First-principles data

crystal	symmetry	system	functional	calculated smallest direct gap [eV]
orthorhombic Ag$_2$BrCl$_3$Na$_2$	Pmm2, orthorhombic	(001) in-plane biaxial strain of +1.6%	PBE0@PBE	4.439